DFT results

| Compound | Space group | Theory | Remark | net magnetic moment μ [Bohr magnetons per atom] |
|---|---|---|---|---|
| Cr2Ni3Ga2B2 | #65 | GGA-PBE | - | 0.00 |
| KFe3OF8 | P4/mmm | r2SCAN+U | - | 0.00 |
| Lu3O4F | #15 | r²SCAN | - | 0.00 |
| BaZn4 | #139 | r²SCAN | - | 0.00 |
| Ba3Er4O9 | #146 | HSE | 4f moments left out | 0.00 |
| Zr4As5S3 | #99 | GGA-PBE | - | 0.00 |
| Al2TeS2 | #109 | HSEsol | - | 0.00 |
| Ra2SrWO6 | I4/m | GGA-PBEsol | - | 0.00 |
| K4PdP2Br2 | #46 | r2SCAN+rVV10 | - | 0.00 |
| YFe2H6 | #129 | r²SCAN | - | 0.00 |
| W3O8Cl2 | #183 | r²SCAN | - | 0.00 |
| Pd3BrCl5 | #1 | r2SCAN+rVV10 | - | 0.00 |
| Ba3NiFe2O9 | #194 | r²SCAN | - | 0.00 |
| Co2NiAl2 | I4/mmm | r²SCAN | - | 0.63 |
| LiWF6 | #2 | r2SCAN+U | the magnetic order is undecided | 0.12 |
| OsPTe | #14 | r²SCAN | - | 0.00 |
| C6O2N4S2 | #2 | r2SCAN+D4 | - | 0.00 |
| sulvanite-type copper niobium selenide | - | r2SCAN+rVV10 | - | 0.00 |
| Ba2CrZn2As2O2 | #139 | r²SCAN | - | 0.00 |
| Y8Rh3Si8 | #6 | r²SCAN | - | 0.10 |
| Li3BiO4 | #12 | r²SCAN | - | 0.00 |
| Fe2IBr3 | P1 | PBE+U | - | 0.00 |
| TlLa5Se8 | #82 | r2SCAN+rVV10 | - | 0.00 |
| Cs3Br2Cl | #71 | GGA-PBE | - | 0.00 |
| CaMg2Bi2 | #164 | r²SCAN | - | 0.00 |
| PdICl | P21/c | rev-vdW-DF2 | - | 0.00 |
| Zr3Ni7B2 | #166 | r²SCAN | - | 0.18 |
| MgMn3NCl5 | P21/m | r2SCAN+U+rVV10 | - | 0.00 |
| Na2HgSnSe4 | #82 | r2SCAN+rVV10 | - | 0.00 |
| LaCoSi | #109 | r²SCAN | - | 0.00 |
| chromium(III) arsenate | #63 | r²SCAN | - | 0.00 |
| ScSCl | Pmmn | GGA-PBE | - | 0.00 |